{"compound": "Ba3Sr3Sb2P4", "space_group": "P-62m", "method": "hybrid DFT (HSE06)", "theoretical smallest direct gap [eV]": 1.36, "theoretical band gap including spin-orbit coupling [eV]": 0.83, "theoretical direct band gap with SOC [eV]": 1.34}
{"compound": "(NH4)2TeBr6", "space_group": "Fm-3m, #225", "method": "r2SCAN+rVV10", "theoretical smallest direct gap [eV]": 2.28, "theoretical band gap including spin-orbit coupling [eV]": 1.86}
{"compound": "Ra2RhNbO6", "space_group": "Fm-3m, #225", "method": "hybrid DFT (HSE06)", "theoretical smallest direct gap [eV]": 2.67, "theoretical band gap including spin-orbit coupling [eV]": 2.61, "theoretical direct band gap with SOC [eV]": 2.61}
{"compound": "Ca2ScTaO6", "space_group": "P21/m", "method": "hybrid DFT (HSE06)", "theoretical smallest direct gap [eV]": 5.07, "theoretical band gap including spin-orbit coupling [eV]": 4.94, "theoretical direct band gap with SOC [eV]": 5.00}
{"compound": "Rb2PaBr4Cl2", "space_group": "C2/m, #12", "method": "hybrid DFT (HSE06)", "theoretical smallest direct gap [eV]": 3.32}
{"compound": "TlNpS2F", "space_group": "P21/m", "method": "hybrid DFT (HSE06)", "theoretical smallest direct gap [eV]": 2.22}
{"compound": "CH4FMgNa3O7P2", "space_group": "P21/m, #11", "method": "hybrid DFT (HSE06)", "theoretical smallest direct gap [eV]": 6.93, "theoretical band gap including spin-orbit coupling [eV]": 6.93}
{"compound": "Rb7GdFe6O2(PO4)8", "space_group": "P-1", "method": "hybrid DFT (HSE06)", "theoretical smallest direct gap [eV]": 3.71}
{"compound": "Gd2Mo4O15", "space_group": "P-1", "method": "hybrid DFT (HSE06)", "theoretical smallest direct gap [eV]": 3.84}
{"compound": "cobalt triantimonide skutterudite", "method": "hybrid DFT (HSE06)", "theoretical smallest direct gap [eV]": 0.79, "theoretical band gap including spin-orbit coupling [eV]": 0.62, "theoretical direct band gap with SOC [eV]": 0.75, "experiment": "band gap = 0.04 eV (from Shubnikov-de Haas data, p-type), band gap = 0.04 eV (skutterudite, p-type, low-temperature quantum oscillations, Shubnikov-de Haas)"}
{"compound": "Ge2O3", "space_group": "R-3, #148", "method": "hybrid DFT (HSE06)", "theoretical smallest direct gap [eV]": 4.61, "theoretical band gap including spin-orbit coupling [eV]": 3.88}
{"compound": "Rb2PbNb2O7", "space_group": "Imm2", "method": "hybrid DFT (HSE06)", "theoretical smallest direct gap [eV]": 4.45, "theoretical band gap including spin-orbit coupling [eV]": 3.83, "theoretical direct band gap with SOC [eV]": 4.37}